Calculated properties

K$_{2}$HgCl$_{4}$·H$_{2}$O (0 1 0) (Pbam), terminated by KCl$_{2}$ over K, from the bulk band edges / HSE06 / E$_{vac}$ − E$_{CBM}$: 2.72 eV
ZrIr2 (Fd-3m), (311) surface, ending in Ir over Zr / r²SCAN / E$_{vac}$ − E$_{F}$: 4.59 eV
Ti$_{2}$PtAuAl$_{2}$ (10$\bar{1}$0) (P$\bar{6}$m2), terminated by half a plane of AuAl over 2 Ti / r²SCAN / E$_{vac}$ − E$_{F}$: 4.62 eV
rock-salt SrS (Fm-3m), (100) surface, ending in SrS over SrS, from the bulk band edges / r²SCAN+rVV10 / E$_{vac}$ − E$_{CBM}$: 1.99 eV